Computed values

Q: What does RPBE give for an AlRh2Nd2(001) slab (space group Immm) (remark: on (001), next to Al, Nd and Rh)?
A: The dissociative adsorption barrier of gas-phase N2 (RPBE) is 2.27 eV and the RPBE dissociative adsorption energy of N2 (adjacent fragments) is -0.39 eV.

Q: What does RPBE give for a Mo3HfC3(100) slab (space group Pm-3m) (remark: on the Mo2C side of (100), next to C and Mo)?
A: The dissociative adsorption barrier of gas-phase N2 (RPBE) is 1.34 eV, the RPBE energy barrier for N2 dissociation from the molecularly adsorbed state is 1.57 eV, the RPBE transition-state energy for N2 dissociation is 1.34 eV and the RPBE dissociative adsorption energy of N2 (adjacent fragments) is -1.61 eV.

Task: estimate the RPBE result for a Mn5Si3(0001) slab (space group P6_3/mcm) (remark: on (0001), next to Mn and Si).
Answer: dissociative adsorption barrier of gas-phase N2 (RPBE) 1.24 eV, RPBE transition-state energy for N2 dissociation 1.24 eV and RPBE dissociative adsorption energy of N2 (adjacent fragments) -0.36 eV

Task: estimate the RPBE result for a GaCo3Lu2(10-12) slab (space group P6_3/mmc) (remark: on (10−12), next to Co and Lu).
Answer: dissociative adsorption barrier of gas-phase N2 (RPBE) 0.14 eV, RPBE energy barrier for N2 dissociation from the molecularly adsorbed state 0.79 eV, RPBE transition-state energy for N2 dissociation 0.14 eV and RPBE dissociative adsorption energy of N2 (adjacent fragments) -0.98 eV

Q: What does RPBE give for a Ni4YSi(110) slab (space group Cmmm) (remark: on the YNi side of (110), nearest to Ni)?
A: The dissociative adsorption barrier of gas-phase N2 (RPBE) is 0.37 eV, the RPBE energy barrier for N2 dissociation from the molecularly adsorbed state is 1.41 eV, the RPBE transition-state energy for N2 dissociation is 0.37 eV and the RPBE dissociative adsorption energy of N2 (adjacent fragments) is -0.24 eV.

Task: estimate the RPBE result for a ThYSi2(001) slab (space group C2/c) (remark: on (001), with the saddle 0.06 eV below the gas).
Answer: dissociative adsorption barrier of gas-phase N2 (RPBE) 0.00 eV

Task: estimate the RPBE result for a Hf5U3C8(001) slab (space group C2/m) (remark: on (001), next to C and U).
Answer: dissociative adsorption barrier of gas-phase N2 (RPBE) 0.58 eV and RPBE dissociative adsorption energy of N2 (adjacent fragments) -1.61 eV

Task: estimate the RPBE result for a CoTiSi(101) slab (space group Pnma) (remark: on (101), next to Co, Si and Ti).
Answer: dissociative adsorption barrier of gas-phase N2 (RPBE) 0.51 eV and RPBE dissociative adsorption energy of N2 (adjacent fragments) -0.28 eV

Q: What does RPBE give for a Rh2NiYB(100) slab (space group P4/mmm) (remark: on the YRh side of (100), next to Rh and Y)?
A: The dissociative adsorption barrier of gas-phase N2 (RPBE) is 1.78 eV, the RPBE energy barrier for N2 dissociation from the molecularly adsorbed state is 2.40 eV, the RPBE transition-state energy for N2 dissociation is 1.78 eV and the RPBE dissociative adsorption energy of N2 (adjacent fragments) is 0.39 eV.

Task: estimate the RPBE result for the (10-12) surface of Sc2Co3Ga (space group P63/mmc) (remark: on (10−12)).
Answer: dissociative adsorption barrier of gas-phase N2 (RPBE) 0.00 eV

Task: estimate the RPBE result for an Al2CoLa(010) slab (space group Cmcm) (remark: on (010), next to La).
Answer: dissociative adsorption barrier of gas-phase N2 (RPBE) 0.07 eV

Task: estimate the RPBE result for a Cu2NiCa2(010) slab (space group Cmcm) (remark: on (010), next to Ca and Ni).
Answer: dissociative adsorption barrier of gas-phase N2 (RPBE) 0.97 eV, RPBE energy barrier for N2 dissociation from the molecularly adsorbed state 1.27 eV, RPBE transition-state energy for N2 dissociation 0.97 eV and RPBE dissociative adsorption energy of N2 (adjacent fragments) 0.09 eV

Task: estimate the RPBE result for a CoNbSi(210) slab (space group Pnma) (remark: on (210), next to Co, Nb and Si).
Answer: dissociative adsorption barrier of gas-phase N2 (RPBE) 0.88 eV, RPBE energy barrier for N2 dissociation from the molecularly adsorbed state 1.30 eV, RPBE transition-state energy for N2 dissociation 0.88 eV and RPBE dissociative adsorption energy of N2 (adjacent fragments) -0.75 eV

Q: What does RPBE give for a Ga6Ba16O(101) slab (space group C2) (remark: on (101), next to Ba and Ga)?
A: The dissociative adsorption barrier of gas-phase N2 (RPBE) is 0.34 eV, the RPBE energy barrier for N2 dissociation from the molecularly adsorbed state is 1.16 eV, the RPBE transition-state energy for N2 dissociation is 0.34 eV and the RPBE dissociative adsorption energy of N2 (adjacent fragments) is -0.86 eV.

Q: What does RPBE give for an Ag2Eu2Ca(201) slab (space group P4/mbm) (remark: on (201), with the saddle 0.66 eV below the gas)?
A: The dissociative adsorption barrier of gas-phase N2 (RPBE) is 0.00 eV.

Task: estimate the RPBE result for an Os2CeB2(111) slab (space group Fddd) (remark: on (111), nearest to B and Ce).
Answer: dissociative adsorption barrier of gas-phase N2 (RPBE) 0.55 eV

Task: estimate the RPBE result for a ZnMg4Ca(10-10) slab (space group P-6m2) (remark: on the CaMg side of (10−10), nearest to Mg).
Answer: dissociative adsorption barrier of gas-phase N2 (RPBE) 0.19 eV

Q: What does RPBE give for the (110) surface of ScTi2Ru4Bi (space group I4/mmm) (remark: on the TiRu side of (110), nearest to Ru)?
A: The dissociative adsorption barrier of gas-phase N2 (RPBE) is 0.08 eV.

Task: estimate the RPBE result for a BiRu4Zr3(110) slab (space group Im-3m) (remark: on the ZrRu side of (110), nearest to Ru and Zr).
Answer: dissociative adsorption barrier of gas-phase N2 (RPBE) 0.12 eV

Q: What does RPBE give for the (101) surface of ZrCoSi (space group Pnma) (remark: on (101), next to Si and Zr)?
A: The dissociative adsorption barrier of gas-phase N2 (RPBE) is 0.41 eV, the RPBE energy barrier for N2 dissociation from the molecularly adsorbed state is 1.09 eV and the RPBE transition-state energy for N2 dissociation is 0.41 eV.

Task: estimate the RPBE result for a Tl2SmSr(111) slab (space group P4/mmm) (remark: on (111), next to Sm, Sr and Tl).
Answer: dissociative adsorption barrier of gas-phase N2 (RPBE) 1.93 eV, RPBE energy barrier for N2 dissociation from the molecularly adsorbed state 2.18 eV and RPBE transition-state energy for N2 dissociation 1.93 eV

Task: estimate the RPBE result for a BiRu4Sc3(110) slab (space group Im-3m) (remark: on the ScRu side of (110), nearest to Ru).
Answer: dissociative adsorption barrier of gas-phase N2 (RPBE) 0.11 eV

Q: What does RPBE give for the (0001) surface of Li7MgBi (space group P3m1) (remark: on the second side of (0001), nearest to Li)?
A: The dissociative adsorption barrier of gas-phase N2 (RPBE) is 0.05 eV.

Q: What does RPBE give for a L12 Al3Sc(111) slab (remark: on (111), next to Al and Sc)?
A: The dissociative adsorption barrier of gas-phase N2 (RPBE) is 1.15 eV, the RPBE energy barrier for N2 dissociation from the molecularly adsorbed state is 1.42 eV, the RPBE transition-state energy for N2 dissociation is 1.15 eV and the RPBE dissociative adsorption energy of N2 (adjacent fragments) is -1.54 eV.

Task: estimate the RPBE result for the (101) surface of TbNiZn (space group Pnma) (remark: on (101), next to Ni, Tb and Zn).
Answer: dissociative adsorption barrier of gas-phase N2 (RPBE) 0.39 eV, RPBE energy barrier for N2 dissociation from the molecularly adsorbed state 0.77 eV, RPBE transition-state energy for N2 dissociation 0.39 eV and RPBE dissociative adsorption energy of N2 (adjacent fragments) -1.22 eV

Task: estimate the RPBE result for a Cu2RhTh2(010) slab (space group Cmcm) (remark: on (010), next to Rh and Th).
Answer: dissociative adsorption barrier of gas-phase N2 (RPBE) 0.74 eV, RPBE energy barrier for N2 dissociation from the molecularly adsorbed state 0.98 eV, RPBE transition-state energy for N2 dissociation 0.74 eV and RPBE dissociative adsorption energy of N2 (adjacent fragments) -1.14 eV

Q: What does RPBE give for a CoScSi(001) slab (space group P4/nmm) (remark: on (001), next to Sc)?
A: The dissociative adsorption barrier of gas-phase N2 (RPBE) is 0.32 eV.

Task: estimate the RPBE result for a CuNiY5LaGe4(010) slab (space group P2/c) (remark: on (010), next to Cu, La and Y).
Answer: dissociative adsorption barrier of gas-phase N2 (RPBE) 0.02 eV, RPBE energy barrier for N2 dissociation from the molecularly adsorbed state 1.35 eV and RPBE transition-state energy for N2 dissociation 0.02 eV